Cu2HgSnTe4 (space group I-42m), Cd substituting for Cu, 1 in 8 by r²SCAN → a 6.322 angstrom, lattice parameter c 12.46 angstrom, average distance from the impurity site to the 4 nearest atoms 2.827 angstrom, volume change per atom 2.780 %
monoclinic As₃Ga₂In₄P₃ (space group Pm) by r²SCAN → a 7.178 angstrom, lattice constant b 4.137 angstrom, lattice parameter c 10.16 angstrom